| crystal | system | method | remark | H-Cl distance at the transition state (a bond that the reaction forms) [Å] | Si-O distance at the transition state (a bond that the reaction forms) [Å] | O-H distance at the transition state (a bond that the reaction breaks) [Å] | Si-Cl distance at the transition state (a bond that the reaction breaks) [Å] |
|---|---|---|---|---|---|---|---|
| hydroxylated m-ZrO₂(1̄11) slab carrying 2.3 terminal OH, 2.3 bridging OH and 2.3 H₂O per square nanometre | reaction O-H* + Si2Cl6 → O-Si(SiCl3)Cl2* + HCl (first ligand exchange; SiCl3 = trichlorosilyl), 1.33 nm² cell | r²SCAN+rVV10 | other bonds change too; the saddle covers only a later part of the step | 1.34 | 1.59 | 1.71 | 3.66 |